First-principles data

Within PET-OMat-S (machine-learned potential), Al3PAs2 [No. 44] (in the unit cell of Ga3PAs2) is found to have a G_VRH of 41.42 GPa, a modulus of elasticity (Hill average) of 103.7 GPa, a νH of 0.251, an isotropic aggregate VP of 6.262 km s⁻¹, an aggregate shear-wave velocity VS of 3.609 km s⁻¹ and an elastic Debye temperature θD of 420.9 K. Pb3CdSeTe3 [Pmmm] was studied in DFT-PBE (remark: doubtful), where its G_VRH equals 23.70 GPa, its modulus of elasticity (Hill average) equals 60.20 GPa, its νH equals 0.270, its isotropic aggregate VP equals 3.149 km s⁻¹, its aggregate shear-wave velocity VS equals 1.768 km s⁻¹ and its elastic Debye temperature θD equals 183.1 K. Within SevenNet-0 (machine-learned potential), Ca3GeP [No. 221] is found to have a G_VRH of 22.66 GPa, a modulus of elasticity (Hill average) of 57.38 GPa, a second-order elastic constant C11 of 95.15 GPa, a second-order elastic constant C12 of 13.75 GPa, a second-order elastic constant C44 of 14.98 GPa and a νH of 0.266. Ge3C [P-4m2] was studied in GFN1-xTB (tight binding), where its G_VRH equals 46.75 GPa, its modulus of elasticity (Hill average) equals 120.6 GPa, its second-order elastic constant C11 equals 163.7 GPa, its second-order elastic constant C12 equals 56.88 GPa, its second-order elastic constant C13 equals 66.78 GPa and its second-order elastic constant C33 equals 152.1 GPa. Within PET-OMat-S (machine-learned potential), CuGaSi [P-43m] is found to have a G_VRH of 8.02 GPa, a modulus of elasticity (Hill average) of 23.33 GPa, a Γ-point frequency of the computational cell's topmost phonon branch of 302.2 cm^-1 and an E − E(F-43m ordering) of -7.810 meV per atom. Within MACE-MPA-0 (machine-learned potential), Al3GaZn6O12 [No. 8] is found to have a G_VRH of 53.06 GPa and a modulus of elasticity (Hill average) of 143.6 GPa. When AgBr (Fm-3m) is measured, the shear modulus is 8.8 GPa, the Young's modulus is 25.3 GPa, the C11 is 56.3 GPa (rock-salt, single crystal, 300 K), the C12 is 32.7 GPa (NaCl type, single crystal, 300 K) and the C44 is 7.2 GPa (bromyrite, single crystal, 299 K). rock-salt AgBr [Fm-3m] was studied in PBE+D3, where its G_VRH equals 9.41 GPa, its modulus of elasticity (Hill average) equals 26.33 GPa, its second-order elastic constant C11 equals 66.66 GPa, its second-order elastic constant C12 equals 32.16 GPa and its second-order elastic constant C44 equals 6.11 GPa. YSc2Al2Sb5 [R3m] was studied in MACE-MPA-0 (machine-learned potential), where its G_VRH equals 28.57 GPa, its modulus of elasticity (Hill average) equals 73.19 GPa, its second-order elastic constant C11 equals 85.69 GPa, its second-order elastic constant C12 equals 30.38 GPa, its second-order elastic constant C13 equals 43.75 GPa and its second-order elastic constant C33 equals 98.67 GPa. Within PET-OMat-S (machine-learned potential), Pt2CoFe [No. 65] is found to have a G_VRH of 92.60 GPa, a modulus of elasticity (Hill average) of 226.5 GPa, a νH of 0.223, an isotropic aggregate VP of 4.129 km s⁻¹, an aggregate shear-wave velocity VS of 2.465 km s⁻¹ and an elastic Debye temperature θD of 339.0 K. AlGa2InSb4 [No. 6] was studied in PET-OMAD-S (machine-learned potential), where its G_VRH equals 24.42 GPa, its modulus of elasticity (Hill average) equals 62.52 GPa, its νH equals 0.280, its calculated Vickers hardness (empirical relation) equals 3.688 GPa, its isotropic aggregate VP equals 3.882 km s⁻¹ and its aggregate shear-wave velocity VS equals 2.147 km s⁻¹. Within Stillinger-Weber (force field), Zn3Cd2S4Se [No. 160] is found to have a G_VRH of 33.90 GPa, a modulus of elasticity (Hill average) of 89.14 GPa, a second-order elastic constant C11 of 132.7 GPa, a second-order elastic constant C12 of 56.27 GPa, a second-order elastic constant C13 of 53.53 GPa and a second-order elastic constant C33 of 130.5 GPa. Within PET-OMat-S (machine-learned potential), TiCo2MnO6 [No. 146] is found to have a G_VRH of 66.93 GPa, a modulus of elasticity (Hill average) of 176.8 GPa, a second-order elastic constant C11 of 288.0 GPa, a second-order elastic constant C12 of 132.6 GPa, a second-order elastic constant C13 of 106.4 GPa and a second-order elastic constant C33 of 229.8 GPa. Within SevenNet-0 (machine-learned potential), Hf6C5N [No. 164] is found to have a G_VRH of 140.4 GPa, a modulus of elasticity (Hill average) of 355.5 GPa, a second-order elastic constant C11 of 431.9 GPa, a second-order elastic constant C12 of 153.2 GPa, a second-order elastic constant C13 of 174.3 GPa and a second-order elastic constant C33 of 411.9 GPa. Measurements on TiO2 (P42/mnm) find a shear modulus of 111.5 GPa (polycrystal, 298 K, density 4250 kg/m3, read from graph). Measurements on TiO2 (phase not stated) find a longitudinal speed of sound of 9.26 km/s (298 K) and a transverse speed of sound of 5.13 km/s (298 K). Measurements on TiO2 (rutile, P42/mnm) find a Young's modulus of 290 GPa and a Debye temperature of 758 K (single crystal, calorimetric, low-temperature limit, helium range). Measurements on TiO2 (tetragonal) find a Poisson's ratio of 0.268 (293 K, polycrystal average from single-crystal data). Within PET-OMat-S (machine-learned potential), baddeleyite-type TiO2 is found to have a G_VRH of 80.16 GPa, a modulus of elasticity (Hill average) of 202.8 GPa, a νH of 0.265, an isotropic aggregate VP of 7.522 km s⁻¹, an aggregate shear-wave velocity VS of 4.253 km s⁻¹ and an elastic Debye temperature θD of 654.2 K. Sn3Hf3N8 [No. 166] was studied in PET-OMAD-S (machine-learned potential), where its G_VRH equals 85.10 GPa, its modulus of elasticity (Hill average) equals 222.4 GPa, its second-order elastic constant C11 equals 335.9 GPa, its second-order elastic constant C12 equals 134.4 GPa, its second-order elastic constant C13 equals 111.8 GPa and its second-order elastic constant C33 equals 339.5 GPa. Within SevenNet-l3i5 (machine-learned potential), SnMgP2 [No. 156] is found to have a G_VRH of 21.35 GPa, a modulus of elasticity (Hill average) of 55.95 GPa, a second-order elastic constant C11 of 75.85 GPa, a second-order elastic constant C12 of 35.99 GPa, a second-order elastic constant C13 of 28.98 GPa and a second-order elastic constant C33 of 104.6 GPa.